Calculated properties

1. Mg at the Σ7 (321)[-111] symmetric tilt grain boundary in fcc Cu, substituting on the most compressed Cu site, one solute atom per 0.96 nm²: r2SCAN meta-GGA (remark: this method missed its lab check) segregation energy ΔE_seg from a bulk Cu substitutional site (negative if bound) 0.20 eV